- RuIr [R-3m], Ag substituting for Ir, 1 in 16: PBE unit-cell parameter a 2.715 Å, unit-cell edge length c 13.37 Å, doped-site bond distance d_avg, averaged over the 12 nearest neighbours 2.763 Å, ΔV/V (per-atom volumes) 0.575 %